Calculated properties

Compound; Symmetry; System; Method; Result
(010) monoclinic InYSe3 surface; P21/m, monoclinic; film thickness 8.3 Å; GW (G0W0 from PBE); calculated bandgap energy 3.25 eV
Zr2TaNbN4; P3m1; -; vdW-DF; DOS within ~0.4 eV of EF 0.309 states/eV per atom